Calculated properties

compound, symmetry, system, functional, remark, result
VSi2, P6222, "C40 structure, in shear on (11-21) along [-12-1-3], other stresses relaxed", DFT-r2SCAN, -, strain along the plane normal under 1.4% shear 0.0 %; strain along the plane normal under 3.5% shear 0.0 %; strain along the plane normal under 7% shear 0.2 %; strain along the plane normal under 10.5% shear 0.6 %; strain along the plane normal under 14% shear 1.2 %; strain along the plane normal under 17.5% shear 1.9 %
Co/Si-terminated CoSi2(110) with adsorbed CH3CH(CH3)NCCH3, -, -, r2SCAN+rVV10//rev-vdW-DF2, the same calculation in rev-vdW-DF2 missed its lab check, E_f [CH4(g)/NH3(g)/H2(g) reference] 3.43 eV
cubic InAs, F-43m, "in shear on (110) along [1-10], other stresses relaxed", DFT-r2SCAN, -, smallest indium–arsenic separation at maximum stress between atoms that were neighbours at zero strain 2.68 Å; maximum In–As bond length at peak stress (bonds as defined in the unstrained crystal) 2.69 Å
tetragonal (P42/nmc) HfO2 with Mg on 6.25% of the cation sites and compensating vacancies on 3.12% of the O sites, -, "clamped to the polar phase's (111) plane at 0% biaxial strain, in its own lowest orientation, one quasi-random Hf30Mg2O62 cell", r2SCAN+rVV10, "the tetragonal cell is distorted, and is tetragonal only on average", average AIM (Bader) charge of Mg 1.76 e
exchange reaction SiHCl(CH3)2(g) + SiH4(g) → SiH2ClCH3(g) + SiH3CH3(g), -, -, PBE0-D3(BJ)//ωB97X-D3(BJ), not checked against measurements, enthalpic barrier at 298 K from infinitely separated reactants along the singlet reaction path 254.1 kJ mol⁻¹
SiClI3* → SiI3* + Cl* on the Si-terminated Mo5Si3(110) surface, -, -, RPBE//rev-vdW-DF2, -, barrier height from the adsorbed reactant to the transition state 0.69 eV; ETS − E(gas-phase reactant) 0.05 eV
bixbyite In2O3, -, "tellurium substituting for oxygen, net spin 1 μB at charge +3 and 0 μB at charge +2, in a metastable form at charge +3", DFT-r2SCAN, it has rearranged away from the named sites; one charge is never the lowest (negative U); the host also self-traps holes; such energies were too low in their lab check, "vertical optical ionization energy, hole to the valence band, initial charge state +3 1.07 eV"
Ga monomer on Pt(100), -, -, transition-state theory on RPBE with r2SCAN+rVV10's prefactor, "the same calculation in r2SCAN+rVV10 missed its lab check on barriers; the prefactor is assumed, and may be tenfold off", exchange rate per path with a surface atom at 25 °C 59000 s⁻¹; exchange rate per path with a surface atom at 100 °C 2.4e+06 s⁻¹; exchange rate per path with a surface atom at 250 °C 1.7e+08 s⁻¹; exchange rate per path with a surface atom at 400 °C 1.7e+09 s⁻¹
A-La2O3, -, "yttrium substituting for lanthanum neighboring the hydrogen interstitial, charge 0, spin 1/2, about Cs symmetry, nucleus: La with 7 O at 2.35 to 2.74 Å, 4.81 Å from the atom with the most spin, mean of 2 alike", DFT-HSE06, this charge is never the stable one, net spin within the atom's Voronoi cell 0.003 electrons; net p-electron spin within the atom's projector augmented-wave sphere 0.001 electrons; atomic d spin population ρd (PAW sphere) 0.001 electrons; f-projected spin magnetization within the atom's PAW sphere 0.001 electrons
"OH/H-terminated Si(100)-(2×1) (one of each per dimer, all OH on the same side of the dimer row)", -, "C atom (bonded to 3 H and N; one of 6 alike) of intact adsorbed Al(NMe2)3, coverage 0.85 per nm²", r2SCAN+rVV10, "the surface is metastable, as it has a lower form; at best metastable, as a reacted form is lower", minimum C–H bond length 1.09 Å; maximum C–H bond length 1.10 Å; interatomic distance between bonded C and N atoms 1.45 Å; vertical position with respect to the top non-H surface atom prior to adsorption 3.4 Å
AlCl2I/Ni2Al3(10-11) (Al-terminated), -, -, RPBE//rev-vdW-DF2, the same calculation in rev-vdW-DF2 missed its lab check, "adsorption energy E_ads (negative = bound) -1.89 eV; formation energy (reference phases: Al(s), HCl(g), HI(g), H2(g)) -4.70 eV"
alpha-Al2O3, R-3c, "hafnium substituting for aluminum neighboring an oxygen vacancy defect, charge +1, atom: Hf with 5 O at 1.99 to 2.27 Å, part of the defect", PBEsol ΔSCF on r2SCAN geometries, "such values missed their lab check, which had only other elements; the frozen core may make Hf's shifts 10 to 20% too large", Hf 4f XPS chemical shift vs. Hf on the Al site (q = +1) -0.15 eV
Cu on Si's site near the interface of pseudomorphic Si0.75Ge0.25 on Si(001), -, "2.0 Å into the Si0.75Ge0.25 from interface 1, at a site bonded to 4 Si", TASK, one site in one model; one charge is only metastable, +1/0 trap level above the Si0.75Ge0.25 valence band edge -0.18 eV; -2/-3 trap level above the Si0.75Ge0.25 valence band edge 0.96 eV
HfZrO4, Pc, "Al on Zr's site, net spin 1 μB at charge 0 and 0 μB at charge -1", HISS, "the same atoms are lower as another defect; the host also self-traps holes; such barriers missed their lab check, and real ones can be far lower", "classical activation energy for hole capture at charge -1, from the CC diagram 0.00 eV; Marcus hole-capture barrier, q = -1 0.00 eV"
m-ZrO2, -, "technetium substituting for zirconium, net spin 1 μB at charge +2 and 2 μB at charge +1", DD-r2SCAN, -, E(2+/+) - E_VBM 1.39 eV; E_CBM - E(2+/+) 4.62 eV
amorphous In-Ga-Zn-O (In:Ga:Zn = 1:4:1), -, "O atom (bonded to 3 Ga; 1.60 Å from the defect) at interstitial H (charge +1; as a hydroxyl; nearest metals Ga at 2.3 Å, Ga at 2.4 Å, Ga at 2.7 Å, Ga at 3.0 Å and Ga at 3.0 Å)", LAK on r2SCAN geometries, such values missed their lab check; a learned potential made the glass, ¹⁷O quadrupole coupling C_Q (eQV_zz/h) 3.23 MHz
Si-doped wurtzite Al0.75Sc0.25N with Si on 6.25% of cation sites and charge-compensating vacancies on 2.08% of cation sites, -, "(0001) film at -1% biaxial strain, one quasi-random Al32Sc12Si3N48 cell, lowest unconstrained path found for polarization reversal in 48 formula units", HSE06 on r2SCAN+rVV10 geometries, -, computed band gap (at the transition state) 4.09 eV
"SiHMe3 adsorbed on hydroxylated wurtzite ZnO(10-10), with 3.0 terminal OH, 3.0 bridging OH and 3.0 H2O per nm²", -, "coverage 0.75 per nm², intact", RPBE-D3//r2SCAN+rVV10, not checked against measurements, adsorption energy (negative if bound) -0.53 eV
"SiI–TiSi2(131) adsorption system (Strukturbericht C54 substrate, Si/Ti termination, Miller indices in the a < b < c setting)", -, -, rev-vdW-DF2, "some starts fell apart, so it may be short-lived", "adsorbate net charge from Bader charge analysis -0.51 e; work-function difference between the surface with and without the adsorbate, one adsorbate per 1.11 nm² 0.31 eV; highest adsorbate normal-mode frequency (harmonic approximation) 279 cm-1"
TiN(001)/a-SiO2/TiN(001) stack with 1.7 extra O atoms per nm², -, N atom (bonded to 1 Si at 1.72 Å and 5 Ti at 2.16 to 2.66 Å; 3.0 Å from the defect's centre; 0.5 Å outside the electrode's outer plane) at an N vacancy (in the electrode's outer plane) in a stack, DFT-r2SCAN, one small model of the interface, ground-state atoms-in-molecules (AIM) charge on N -2.12 e
shorted metal-ferroelectric-metal structure of Pca2_1 Hf0.5Zr0.5O2(001) with Ta-terminated TaN(111) as top and bottom electrodes, -, "8 cation planes thick, ordered alloy, rock-salt TaN strained to fit the film, abrupt single-domain model, polarization counted from cubic fluorite, with 1/2 O added for each outermost cation at its top interface, polarized toward the top interface", LDA on r2SCAN+rVV10 geometries, not checked against measurements; an electrode reconstructed; an electrode reconstructed in the reference capacitor, top-interface n-type SBH change from its stoichiometric value -0.66 eV
polar orthorhombic (Pca21) ZrO2 with La on 6.25% of the cation sites and compensating vacancies on 1.56% of the O sites, -, "clamped to the polar phase's (111) plane at +2% biaxial strain, in its own lowest orientation, one quasi-random Zr30La2O63 cell", DFT-r2SCAN, not checked against measurements, energy referenced to the polar Pca21 film 0.0 meV per formula unit
amorphous InGaO_x (In/Ga = 1/2), -, "Ga atom (with a share of the trapped electrons; neighbours O at 1.82, 1.98 and 1.99 Å; nearest metal Ga at 2.42 Å; 1.44 Å from the defect) at an O vacancy (charge 0; the missing O was bonded to 3 Ga; nearest metals Ga at 1.4 Å, Ga at 1.6 Å, Ga at 2.3 Å, In at 3.2 Å and In at 3.7 Å)", DFT-r2SCAN, such values missed their lab check; a learned potential made the glass; includes a lasting rearrangement of the glass, nuclear quadrupole coupling constant C_Q of ⁷¹Ga -29.6 MHz; electric field gradient asymmetry parameter 0.28
"near-interfacial N-centered dangling bond in Al2O3-on-Al0.25Ga0.75N(0001) (back-bond atoms: 2 Ga, 1 Al)", -, "1.1 Å into the Al0.25Ga0.75N from interface 2, the N face, (000-1), of Al0.25Ga0.75N against Al2O3, total charge 0, reaction: N-H → bare N + H on a nearby anion", RPBE + transition-state theory with a kT/h prefactor, one path at one site in one model; no saddle lies above both ends; not checked against measurements, log10 of the ZPE-corrected forward rate constant in s⁻¹ at 125 °C -11.4; log10 of the ZPE-corrected forward rate constant in s⁻¹ at 400 °C -1.2
cubic InP, F-43m, "Mn_In at the In core of the perfect 60° dislocation, Burgers vector 1/2⟨110⟩, line along ⟨110⟩, glide plane (111), core structure: glide set, with a 5/7 ring and a single period, one defect per 16.7 Å of line", HSE06 on r2SCAN geometries, "the same calculation in r2SCAN missed its lab check in Si; includes the potential of a charged line, which depends on the cell", "dislocation binding energy of the defect with charge -1, positive if attractive 0.34 eV"
a-HfO2 surface at a coverage of 6.7 OH/nm², -, "band of the O-H stretch of OH bonded to Hf (one mode per cell) at the reacting site before the step O-H* + HfCl4 → O-HfCl3* + HCl, 1.2 nm² cell", r2SCAN+rVV10, "one small patch, and a learned potential made the glass", bond length averaged over the stretching bonds 0.959 Å; bond-projected interatomic force constant in Cartesian coordinates 50.8 eV/Å²
bare A face of GaAs(111) reconstructed with 2×2 periodicity, -, "neutral Te atom on As's site, 1.66 nm² cell", r2SCAN+rVV10, this method missed its lab check; may include the trapping of the dopant's carrier, "ΔE_seg(6→2, 4-fold site), negative = favourable -0.31 eV; segregation energy from the sixth atomic layer to the second atomic layer (a threefold site), negative if favourable -0.47 eV; energy change on moving the atom from the sixth to the fourth layer -0.19 eV"
(001)-oriented ferroelectric PbZr0.5Ti0.5O3 film (P4mm) sandwiched between short-circuited TiN(001) electrodes, -, "17 cation planes thick, ending in PbO, ordered alloy, rock-salt TiN strained to fit the film, abrupt single-domain model", LDA on r2SCAN+rVV10 geometries, "the same calculation in HSE06 missed its lab check; the electrode is strained by up to 5.5%; sensitive to spin; a band edge is near the Fermi level in r2SCAN+rVV10, so carriers may spill into the film; electrons in the film probably pin an interface's barrier", conduction-band offset from the electrode Fermi level (P away from the interface) 0.00 eV; electron barrier height for polarization directed toward the interface 0.39 eV; hole Schottky barrier height with polarization pointing away from the interface 2.33 eV; p-type SBH (polarization into the interface) 1.94 eV
a Si dangling bond (backed by three Si) with added F near the interface of HfSiO4 on Si(001), -, "0.7 Å into the Si from interface 1, the upper (001) face of Si against HfSiO4", DFT-HSE06, "one site in one model; the site was built around H, so may be tight; a lower structure may be missing; not checked against measurements", "passivation energy relative to F2 molecules (negative if exothermic) with the Fermi level at Si midgap -4.69 eV; passivation energy with HF, releasing 1/2 H2 (negative if exothermic, Fermi level at Si midgap) -1.79 eV"
Cu(dmap)2 adsorbed on Al/Cu-terminated θ-CuAl2(101), -, dmap: 1-dimethylamino-2-propoxide, rev-vdW-DF2, "a bond is so stretched that an adsorbate may be little more than its pieces; some starts fell apart, so it may be short-lived", "change in zero-point energy upon adsorption 0.01 eV; adsorbate net charge from Bader charge analysis -1.71 e; work-function difference between the surface with and without the adsorbate, one adsorbate per 1.88 nm² -1.10 eV; highest adsorbate normal-mode frequency (harmonic approximation) 3036 cm-1"
amorphous InZnO_x (In/Zn = 1/5), -, "O atom (bonded to 4 Zn; 3.09 Å from the defect) at an O vacancy with one H 3.5 Å away (charge -1; as H on metal; the missing O was bonded to 1 In and 3 Zn; the metals nearest to the vacant site are In at 1.6 Å, Zn at 1.9 Å, Zn at 2.6 Å, Zn at 2.6 Å and Zn at 3.0 Å)", LAK on r2SCAN geometries, "such values missed their lab check; a learned potential made the glass; metals trap two of the electrons, and in HSE06 such forms are almost never as stable as charge +1; includes a lasting rearrangement of the glass", ¹⁷O quadrupole coupling C_Q (eQV_zz/h) 2.72 MHz
ceria (CeO2), -, gold interstitial, DFT-HSE06, -, "shortest Au–O bond length, q = +5 2.02 Å; shortest Au–O bond length, q = +3 2.01 Å; shortest Au–O bond length, q = +1 2.43 Å; shortest Au–O bond length, q = 0 2.44 Å"